Simulation summary

Within HSE06 on r2SCAN+rVV10 geometries, Ge-doped tetragonal ZrO$_{2}$ (P42/nmc) with 6.25% of the cation sites substituted (lattice-matched to the polar phase's (001) plane under +1% biaxial strain, own minimum-energy orientation, cation disorder from a single Zr$_{30}$Ge$_{2}$O$_{64}$ SQS) (remark: not checked against measurements; the tetragonal cell is distorted, and is tetragonal only on average) is found to have an offset of the highest occupied level from that of the polar Pca2_1 film, aligned at the anions of -0.13 eV and a CBM position referenced to the CBM of the polar Pca21 film, using anion alignment of 0.29 eV.
The reaction O-MoF5* + H2O → O-MoF4(OH)* + HF (co-reactant's ligand exchange; following O-H* + MoF6 → O-MoF5* + HF; the grafted Mo is bonded to one O of the surface) on hydroxylated alpha-Al$_{2}$O$_{3}$ (0001) surface with 15.3 bridging OH groups per square nanometre (in-plane supercell area 1.37 nm²) was studied in transition-state theory on rev-vdW-DF2//r2SCAN+rVV10 (remark: r2SCAN+rVV10 missed its lab check on barriers; the saddle may be that of another motion), where its log₁₀ of the rate of crossing the barrier from the gas, per free site, in s⁻¹, at p = 1 Torr and T = 100 °C equals -2.3, its log₁₀ of the rate of crossing the barrier from the gas, per free site, in s⁻¹, at p = 1 Torr and T = 200 °C equals -1.9, its log₁₀ of the rate of crossing the barrier from the gas, per free site, in s⁻¹, at p = 1 Torr and T = 300 °C equals -1.7, its log₁₀ of the rate of crossing the barrier from the gas, per free site, in s⁻¹, at p = 1 Torr and T = 400 °C equals -1.5, its log10(k/s⁻¹) from the adsorbed state at 100 °C equals 0.0 and its log10(k/s⁻¹) from the adsorbed state at 200 °C equals 2.0.
interstitial H near the interface of amorphous HfO2 on amorphous InGaZnO4 (5.2 Å into the amorphous HfO2 from interface 1, bonded to 1 O at charge +1, bonded to 2 Hf at charge -1) was studied in HSE06 (remark: one site in one model; one charge is only metastable; not converged with the cell's size; this method missed its lab check), where its thermodynamic transition level ε(+1/-1) relative to the valence band maximum of amorphous InGaZnO$_{4}$ equals 4.19 eV, its E$_{CBM}$(a-InGaZnO$_{4}$) − ε(+1/-1) equals -1.57 eV, its thermodynamic transition level ε(+1/-1) relative to the valence band maximum of amorphous HfO$_{2}$ equals 3.79 eV and its E$_{CBM}$(a-HfO$_{2}$) − ε(+1/-1) equals 1.76 eV.
Within one-shot HSE06 on r2SCAN+rVV10 orbitals and geometries, a substrate-free ZrO$_{2}$ film 3 cation layers thick, cut parallel to the (110) plane of the cubic Fm-3m crystal (no adsorbates, symmetry imposed) (remark: not checked against measurements; keeps its phase only while its symmetry is held; the k-mesh can miss a band edge) is found to have an average ionization potential of the two surfaces of 5.19 eV, a mean of the top- and bottom-surface EAs of 1.44 eV and a calculated band gap (counting any surface states) of 3.75 eV.
Within r²SCAN, the F$_{\mathrm{O}}$–B$_{\mathrm{Si}}$ center in low quartz (O$_{2}$Si) (charge 0, C1 symmetry, local vibrational mode: the highest of 5, mainly a stretch of O-B) is found to have a proportion of the vibrational mode's kinetic energy localised on the boron of the defect of 0.53, a fraction of the mode's kinetic energy on an O atom 1.37 Å from the defect's B (larger fraction of 2 such atoms) of 0.27, a kinetic energy distribution (KED) fraction for the more weakly contributing of 2 O atoms located 1.37 Å from the defect B of 0.07 and a tilt of the defect B atom's oscillation direction away from the c-axis of 50 degrees.
dissociative electron attachment to gas-phase SiCl$_{2}$Br$_{2}$ yielding Br⁻ and SiCl$_{2}$Br was studied in r2SCAN-D4//ωB97X-D3(BJ) (remark: not checked against measurements), where its thermodynamic energy threshold E$_{thr}$ at 0 K equals 0.43 eV.
An In$_{\mathrm{Ge}}$ center in diamond-cubic Ge (charge state -1, free-carrier scattering neglected) was studied in PBEsol (partly with r2SCAN force constants) + T-matrix and Boltzmann transport (remark: the same calculation in r2SCAN missed its lab check on dopants that give free carriers; the host's gap nearly or wholly closes in this functional), where its concentration of defects at which the phonon thermal conductivity at room temperature falls by 10% equals 1.8e+19 per cm³ and its concentration of defects at which the phonon thermal conductivity at room temperature falls by 50% equals 5.5e+20 per cm³.
The reaction Ti(NMe2)4 → Ti(NMe2)3* + NMe2* (Ti(NMe2)4 = tetrakis(dimethylamido)titanium) on OH-terminated amorphous HfO$_{2}$ (6.7 OH nm⁻²) (1.19 nm² supercell, gas pressure 10 Pa) was studied in transition-state theory on HSE06-D3(BJ)//r2SCAN+rVV10 (remark: r2SCAN+rVV10 missed its lab check on sticking probabilities; a lower path may exist; includes a rearrangement of the surface; one patch of a glass that a learned potential made; with estimated vibrations), where its log10 k$_{fwd}$ (k$_{fwd}$ in s⁻¹, adsorbed reactant) at 250 °C equals 3.3.
the gas-phase dissociative ionization e⁻ + FSO3H → HOSFO⁺ + O + 2 e⁻ (parent molecule: fluorosulfonic acid) was studied in CCSD(T)//ωB97X-D3(BJ) (remark: not checked against measurements), where its thermodynamic energy threshold E$_{thr}$ at 0 K equals 15.59 eV.
Within LDA, GaN (wurtzite), Y content 33.3% of cation sites ((0001) epitaxial film, -2% biaxial strain, alloy modeled by one Ga$_{32}$Y$_{16}$N$_{48}$ SQS) (remark: not checked against measurements) is found to have a unit-cell dimension a of 3.300 angstrom and a cell parameter c of 5.364 angstrom.
An O atom (bonded to 1 In and 2 Ga; 3.19 Å from the defect) at interstitial H (charge -1; as a hydroxyl; nearest metals Ga at 2.4 Å, Zn at 2.7 Å, Ga at 2.9 Å, In at 3.1 Å and In at 3.2 Å) in amorphous multicomponent oxide with In, Ga and Zn cations in a mole ratio of 1:3:2 was studied in r²SCAN (remark: such values missed their lab check; a learned potential made the glass; metals trap two of the electrons, and in HSE06 such forms are almost never as stable as charge +1; includes a lasting rearrangement of the glass), where its C_Q (e²qQ/h) of ¹⁷O equals 2.68 MHz and its electric field gradient asymmetry parameter equals 0.81.
the gas-phase dissociative ionization e⁻ + Si(NEt2) → Si + NEt2⁺ (rearranged) + 2 e⁻ was studied in r2SCAN-D4//ωB97X-D3(BJ) (remark: not checked against measurements), where its thermodynamic energy threshold E$_{thr}$ at 0 K equals 9.00 eV.
the gas-phase dissociation InCl2(dmp)⁺ → InCl(dmp)⁺ + Cl (dmp: 3-dimethylaminopropyl) was studied in ωB97M-V//ωB97X-D3(BJ) (remark: not checked against measurements), where its dissociation energy at 0 K equals 1.72 eV.
Within r2SCAN on r2SCAN+rVV10 geometries, a C atom (in C2H6Al; bonded to 3 H and Al, and to Al of the surface) of reacted AlMe3 (split into C2H6Al (on Al and N) and CH3 (on Al)) on clean AlN(10-10) surface (θ = 1.08 nm⁻²) (remark: other products may be lower) is found to have a net Bader charge of the carbon atom in the ground state of -0.96 e, a q$_{Bader}$(C) with the core hole (hole charge included) of -1.48 e and a Bader electrons gained by the adsorbate upon core-hole creation (overestimates the charge transfer) of 0.17.
Within ωB97M-V//PBE0-D3(BJ), the gas-phase reaction WCl5(OMe) → WCl5 + OMe (remark: not checked against measurements; unsure, as CCSD(T) disagrees; spin-orbit coupling is treated only roughly) is found to have a BDE_298 of 244.3 kJ/mol, a ΔG$_{r}$ at 298 K and 1 bar of 193 kJ/mol, a ΔG$_{r}$ at 500 K and 1 bar of 158 kJ/mol and a ΔG$_{r}$ at 700 K and 1 bar of 124 kJ/mol.
Within rev-vdW-DF2, HexSH adsorbed on bare θ-TaN(0001), ending in Ta (associative (non-dissociative) adsorption at 1.12 nm⁻²) (remark: the surface is metastable, as it has a lower form; at best metastable, as a reacted form is lower in r2SCAN+rVV10) is found to have a shortest bond from adsorbate S to surface Ta of 2.46 angstrom.
An O$_{\mathrm{i}}$ center in hexagonal La$_{2}$O$_{3}$ (charge -1, spin 1/2, about C2h symmetry, nucleus: O with 6 O at 2.45 to 2.63 Å and 6 La at 2.65 to 2.69 Å, part of the defect and with the most spin) was studied in r2SCAN on HSE06 geometries (remark: this charge is never the stable one), where its oxygen-17 quadrupole coupling constant (QCC) equals -12.8 MHz and its integrated spin magnetization in the atom's Voronoi volume equals 0.708 electrons.
Within r2SCAN ΔSCF, an In atom (neighbours O at 2.04, 2.06, 2.13, 2.21 and 2.23 Å; nearest metal Ga at 3.13 Å) in amorphous InGaZnO4 of low density (4.75 g/cm³) (defect-free, quenched sample 6) (remark: not checked against measurements; a learned potential made the glass) is found to have a XPS chemical shift ΔE$_{b}$ of the In 3d level relative to its mean in the defect-free film of -0.44 eV.
the reaction N2H4* → 2 NH2* on Cu(111) was studied in r2SCAN+rVV10//rev-vdW-DF2 (remark: not checked against measurements), where its reaction energy with each species adsorbed separately equals -1.27 eV.
Within HSE06, V_O in the m-HfO$_{2}$(010)/W(110) stack (two W(110) electrodes, O excess of 5.6 nm⁻²) (interface 1, m-HfO$_{2}$ side, 6.5 Å from the electrode's surface plane, site bonded to 3 Hf, 9.4×10¹³ /cm²) (remark: one site in one model; another charge is nearly as low) is found to have a defect charge state with E$_{F}$ aligned to the electrode Fermi level of 0.00 e, a number of electrons donated to the metal gate by the defect, Bader partitioning of 0.01 and a shortest distance between Hf atoms across the vacancy of 3.25 angstrom.
MoI$_{4}$ adsorbate on the silicon-terminated (112) face of tetragonal-phase MoSi$_{2}$ was studied in detailed balance with unit sticking on RPBE//rev-vdW-DF2 (remark: the same calculation in rev-vdW-DF2 missed its lab check on binding energies; some starts fell apart, so it may be short-lived), where its log10 of the desorption rate constant in s⁻¹ at 200 °C equals 1.4, its log10 of the desorption rate constant in s⁻¹ at 300 °C equals 4.3 and its log10 of the desorption rate constant in s⁻¹ at 400 °C equals 6.3.
Within r2SCAN+rVV10, polar orthorhombic (Pca21) ZrO$_{2}$ with Ba on 3.12% of the cation sites and compensating vacancies on 1.56% of the O sites (lattice-matched to the polar phase's (001) plane under -2% biaxial strain, own minimum-energy orientation, cation disorder from a single Zr$_{31}$BaO$_{63}$ SQS) is found to have an average volume per cation of 34.15 Å^3 and a (σ$_{xx}$ + σ$_{yy}$)/2 with z along the plane normal, tensile positive of -0.7 GPa.
Within r²SCAN, an In atom (bonded to 5 O at 2.10 to 2.26 Å) in non-crystalline In-Zn oxide of metal composition In:Zn = 1:3 (defect-free quenched configuration #1) (remark: such values missed their lab check, which had only other elements; a learned potential made the glass) is found to have a ¹¹⁵In quadrupolar coupling constant C_Q of 246 MHz and an electric field gradient asymmetry parameter of 0.23.
the splitting of a free CF$_{2}$ClCF$_{2}$Cl molecule into neutral CF$_{2}$ClCFCl and F fragments (parent molecule: 1,2-dichlorotetrafluoroethane) was studied in CCSD(T)//ωB97X-D3(BJ) (remark: not checked against measurements), where its D_0 equals 4.94 eV.
the reaction cyclo[C(C)CHCHCHCHCH]* → CHCHCHCHCHCC* on Mo(110) was studied in optB88-vdW//rev-vdW-DF2 (remark: the same calculation in rev-vdW-DF2 missed its lab check), where its activation energy from the adsorbed reactant equals 0.78 eV.
a neutral Si atom interacting with a neutral Rb atom in vacuum (lowest state found, referenced to the free atoms) was studied in scalar-relativistic PBE0 (remark: not checked against measurements), where its E$_{int}$ at R = 0.2 Å equals 9744.5 eV, its E$_{int}$ at R = 0.25 Å equals 6034.3 eV, its E$_{int}$ at R = 0.3 Å equals 3925.2 eV, its E$_{int}$ at R = 0.35 Å equals 2685.8 eV, its E$_{int}$ at R = 0.4 Å equals 1924.6 eV and its E$_{int}$ at R = 0.45 Å equals 1428.1 eV.
Within LAK on r2SCAN geometries, a Ga atom (neighbours O at 1.81, 1.86 and 1.97 Å; H at 1.56 Å; nearest metal Zn at 2.87 Å; 1.56 Å from the defect) at an O vacancy holding two H (charge 0; as two H on metals; the missing O was bonded to 2 Ga and 1 Zn; nearest metals Ga at 1.9 Å, Zn at 1.9 Å, Ga at 2.2 Å, Ga at 2.8 Å and In at 3.6 Å) in amorphous multicomponent oxide with In, Ga and Zn cations in a mole ratio of 2:1:1 (remark: such values missed their lab check; a learned potential made the glass; includes a lasting rearrangement of the glass) is found to have a C_Q(⁷¹Ga) of 31.9 MHz and an electric field gradient asymmetry parameter of 0.73.
The reaction SiCl2(g) + Cl* → SiCl3* (insertion in a surface bond) at a surface Si atom on Cl-passivated Si(111) (in-plane supercell area 1.15 nm²) was studied in rev-vdW-DF2//r2SCAN+rVV10 (remark: not checked against measurements), where its barrier height referenced to the adsorbed state equals 0.94 eV, its energy of the transition state above the separated reactants equals 0.68 eV, its reverse activation barrier E$_{a}$(rev) equals 1.30 eV and its energetic span δE, max(E$_{j}$ − E$_{i}$) with state j after state i equals 0.94 eV.
Within harmonic transition-state theory on r2SCAN+rVV10//rev-vdW-DF2, MoONCl$_{2}$(ad) → MoONCl(ad) + Cl(ad) on β-Mo$_{2}$N(001) (Mo/N-terminated) (remark: the same calculation in rev-vdW-DF2 missed its lab check on barriers) is found to have a log10 of the forward rate coefficient in s⁻¹ at 200 °C of 11.3, a log10 of the forward rate coefficient in s⁻¹ at 300 °C of 11.6, a log10 of the forward rate coefficient in s⁻¹ at 400 °C of 11.8 and a log10 of the backward rate constant in site⁻¹ s⁻¹ at 300 °C and unit coverages of 11.1.
Within B2GP-PLYP-D3(BJ)//ωB97X-D3(BJ), the appearance of H⁺ from gaseous AlH$_{2}$(NH$_{3}$) under electron impact (co-products: AlH(NH$_{3}$) + 2 e⁻) (remark: not checked against measurements) is found to have a thermodynamic energy threshold E$_{thr}$ at 0 K of 16.07 eV.
Within HSE06 ΔSCF on r2SCAN geometries, the O$_{\mathrm{C}}$–B$_{\mathrm{C}}$ center in 4H-CSi (P6$_{3}$mc) (4H polytype, charge -1, on the C site with 4 Si at 1.89 Å, atom: B with 4 Si at 1.92 to 1.99 Å, part of the defect) (remark: such values missed their lab check, which had only other elements) is found to have a B 1s core-level binding energy shift relative to substitutional B on the Si site in charge state -1 of -3.58 eV.
the reaction CCHCHCHC* + O* → CCHCCHC* + OH* on the Co(0001) surface was studied in rev-vdW-DF2 (remark: not checked against measurements), where its reaction energy with each species adsorbed separately equals 0.80 eV.